Formula; Symmetry; System; Method; Density of states within about 0.4 eV of the Fermi energy [states/eV per atom]
Ru10CuRh5Pt4; Cm; middle pair; DFT (r2SCAN); 1.093
Zr5Ga2C3; C2/m; substitutional titanium on the zirconium site (Ti(Zr)) (site 1 of 3), 1 in 15; r2SCAN+SOC; 0.300